We ran r2SCAN on the (11-20) surface of MgZn3SSe3 [P3m1] (7.9 Å film) and found that its electron affinity is 3.3 eV. We ran PBEsol on a (010) film of InCaBr3 (slab thickness of about 14 Å) and found that its electron affinity is 3.0 eV. We ran r2SCAN on YBaNO (100) [Pca21, #29] (10.7 Å thin film) and found that its electron affinity is 1.2 eV. We ran r2SCAN on a sheet of ScI3 and found that its electron affinity is 4.0 eV. When VBiO4 (100) [C2, #5] (12.6 Å thin film) is calculated with AM05, the electron affinity is 4.6 eV. We ran LDA on a sheet of NiPd3Se8 [C2/m, #12] (layer count 1) and found that its electron affinity is 5.1 eV. We ran MS-PBEl on InKSbH (11-20) [R3m, #160] (9.1 Å thin film) and found that its electron affinity is 2.7 eV. When Ir2NbYSb2 (010) [Pmn21, #31] (9.0 Å thin film) is calculated with r2SCAN, the electron affinity is 3.3 eV.